Simulation summary

[AM05] rutile-type RuO2: density of states within about 0.4 eV of the Fermi level = 0.634 states/eV per atom
[PBE+D3(BJ)] TaMo3S6Se2 (space group No. 44) (remark: doubtful): density of states within about 0.4 eV of the Fermi level = 0.241 states/eV per atom